Calculated properties

Formula, Symmetry, Functional, Longest distance from Pb to its first shell of neighbours [Å]
Pb2ZrTiO6, Pmm2, PBE, 2.934